DFT results

* SnCuBa (space group Imm2): rev-vdW-DF2 DOS within ~0.2 eV of E_F 0.379 states/eV per atom
* AlV2 (space group Cmcm), +3% equibiaxial strain in (010), other strain components zero: vdW-DF-cx DOS within ~0.2 eV of E_F 0.969 states/eV per atom
* GaB2As2Sb (space group Imm2): r2SCAN DOS within ~0.2 eV of E_F 0.070 states/eV per atom
* B20 AlPt (space group P213): PBEsol DOS within ~0.2 eV of E_F 0.202 states/eV per atom
* La2AgAuIn2Ga4 (space group C2), -1.6% biaxial strain in the (001) plane: vdW-DF-C09 DOS within ~0.2 eV of E_F 0.321 states/eV per atom
* MgBa (space group Fd-3m): WC DOS within ~0.2 eV of E_F 0.364 states/eV per atom
* CuV5 (space group Cmmm): r2SCAN+D3(BJ)-ATM DOS within ~0.2 eV of E_F 0.985 states/eV per atom
* hexagonal magnesium diboride, ε = +3% along [11-20], all other strain components zero: LDA DOS within ~0.2 eV of E_F 0.236 states/eV per atom, average band velocity magnitude at E_F 8.338 10⁵ m/s, E(ε) − E(0) 11.16 meV/atom, axial stress under uniaxial loading (tensile positive) 12.61 GPa
* IrRu (space group Pm-3m): vdW-DF2 DOS within ~0.2 eV of E_F 1.751 states/eV per atom, average band velocity magnitude at E_F 3.804 10⁵ m/s, spin polarisation near the Fermi level -11.66 %, maximum site-projected spin moment 0.938 μB
* omega-niobium (space group P6/mmm): r2SCAN+SOC DOS within ~0.2 eV of E_F 0.944 states/eV per atom, average band velocity magnitude at E_F 4.680 10⁵ m/s
* Al3Ti2Hf2 (space group P6/mmm): r2SCAN DOS within ~0.2 eV of E_F 0.475 states/eV per atom
* Ti2N (space group R-3m), on the lattice of Hf2N: r2SCAN DOS within ~0.2 eV of E_F 0.912 states/eV per atom, average band velocity magnitude at E_F 2.685 10⁵ m/s